{"compound": "CaIrZnGa", "space_group": "Amm2, orthorhombic", "method": "r2SCAN meta-GGA", "unscreened free-electron (Drude) plasma energy [eV]": 3.79, "lowest principal unscreened plasma frequency [eV]": 1.82, "lowest plasmon energy [eV]": 13.65, "plasmonic quality factor −ε1/ε2 at 633 nm": 0.63, "solar-weighted absorptance of an optically thick sample [%]": 38, "visible light transmittance of a 10 nm film [%]": 29}
{"compound": "CaMg2Rh2", "space_group": "P4/mbm, tetragonal", "method": "r2SCAN meta-GGA", "unscreened free-electron (Drude) plasma energy [eV]": 4.25, "lowest principal unscreened plasma frequency [eV]": 3.69, "lowest plasmon energy [eV]": 10.03, "plasmonic quality factor −ε1/ε2 at 633 nm": 0.34, "solar-weighted absorptance of an optically thick sample [%]": 39, "visible light transmittance of a 10 nm film [%]": 34}
{"compound": "NbW2Mo3", "space_group": "Cmmm, orthorhombic", "method": "r2SCAN meta-GGA", "unscreened free-electron (Drude) plasma energy [eV]": 7.23, "lowest principal unscreened plasma frequency [eV]": 7.02, "lowest plasmon energy [eV]": 10.82, "plasmonic quality factor −ε1/ε2 at 633 nm": 0.02, "solar-weighted absorptance of an optically thick sample [%]": 35, "visible light transmittance of a 10 nm film [%]": 15}
{"compound": "Zn5In", "space_group": "C2/m", "method": "r2SCAN meta-GGA", "unscreened free-electron (Drude) plasma energy [eV]": 8.32, "lowest principal unscreened plasma frequency [eV]": 7.30, "lowest plasmon energy [eV]": 11.75, "plasmonic quality factor −ε1/ε2 at 633 nm": 0.68, "solar-weighted absorptance of an optically thick sample [%]": 20, "visible light transmittance of a 10 nm film [%]": 11}
{"compound": "Ni3RhGe4", "space_group": "Pm", "method": "r2SCAN meta-GGA", "unscreened free-electron (Drude) plasma energy [eV]": 3.95, "lowest principal unscreened plasma frequency [eV]": 2.85, "lowest plasmon energy [eV]": 19.03, "solar-weighted absorptance of an optically thick sample [%]": 46, "visible light transmittance of a 10 nm film [%]": 22, "hyperbolic window width [eV]": 0.00}
{"compound": "Hf3Pd2Si3", "space_group": "Cmcm, orthorhombic", "method": "r2SCAN meta-GGA", "unscreened free-electron (Drude) plasma energy [eV]": 3.29, "lowest principal unscreened plasma frequency [eV]": 2.69, "lowest plasmon energy [eV]": 18.40, "solar-weighted absorptance of an optically thick sample [%]": 48, "visible light transmittance of a 10 nm film [%]": 24, "hyperbolic window width [eV]": 0.00}
{"compound": "VCuZn", "space_group": "I4mm, tetragonal", "method": "r2SCAN meta-GGA", "unscreened free-electron (Drude) plasma energy [eV]": 4.47, "lowest plasmon energy [eV]": 14.88, "solar-weighted absorptance of an optically thick sample [%]": 43, "visible light transmittance of a 10 nm film [%]": 20, "average imaginary part of the interband relative permittivity (800–2500 nm)": 27}
{"compound": "Ho3Cu4Sn4", "space_group": "C2/m, monoclinic", "method": "r2SCAN meta-GGA", "unscreened free-electron (Drude) plasma energy [eV]": 3.16, "lowest principal unscreened plasma frequency [eV]": 2.51, "lowest plasmon energy [eV]": 14.29, "solar-weighted absorptance of an optically thick sample [%]": 49, "visible light transmittance of a 10 nm film [%]": 23, "hyperbolic window width [eV]": 0.00}